Task: estimate the PET-OMAD-S (machine-learned potential) result for orthorhombic Ca₂SiAl in #63.
Answer: lowest zone-center optical phonon frequency (negative if imaginary) 107.8 cm^-1

Task: estimate the PBEsol result for InScZnO4 in R3m.
Answer: elastic Debye temperature θD 449.4 K